Computed values

With RPBE//rev-vdW-DF2, we obtain for the reaction MoCp2Cl2* + SiH3* → MoCp2Cl* + SiH3Cl* on Mo(110) (remark: the barrier may be far too high, as the path may not begin at the reactant's lowest pose; only an estimate, as no saddle converged) an activation barrier from the separately adsorbed reactants of 1.99 eV.
With transition-state theory on HSE06-D3(BJ)//r2SCAN+rVV10, we obtain for the etch step (*Si)(*SiH)2SiH + H2O(g) → (*SiH)2SiH(OH) + *SiH (H2O breaking the Si-Si back bond) on hydrogen-terminated silicon (110) with one Si-H bond per top-layer atom (simulation cell of 1.25 nm²) (remark: r2SCAN+rVV10 missed its lab check on barriers) a log10 of the rate of crossing the barrier in s⁻¹ (from the gas at 1 Torr, per free site, 25 °C) of -20.9, a log10 of the rate of crossing the barrier in s⁻¹ (from the gas at 1 Torr, per free site, 250 °C) of -10.8, a log10 of the rate of crossing the barrier in s⁻¹ (from the gas at 1 Torr, per free site, 600 °C) of -5.4 and a log10 of the rate constant of crossing the barrier in s⁻¹ (from the adsorbed state, 25 °C) of -14.7.
With RPBE ΔSCF on r2SCAN+rVV10 geometries, we obtain for a surface Ni atom (bonded to 4 Si, and to S of the adsorbate; level with the adsorbate-free surface's top heavy atom) beside adsorbed atomic S on pristine (010) facet of Pnma NiSi (smallest lattice constant b) (surface coverage 0.89 nm⁻²) (remark: its lab check passed, but had no case like this; the thin slab distorts; the surface is metastable, as it has a lower form; its calibration, in a metal, may not carry over; a bond of the surface opens) a core-level Ni 2p3/2 binding energy (from the Fermi level, calibrated to one measured line) of 852.97 eV.
Calculations on *W(CH3NCH2) → *W + *CH3NCH2 on W(110) with rev-vdW-DF2 (remark: this method puts whole depositions too far uphill) yield a reaction energy (each species adsorbed separately) of -0.31 eV.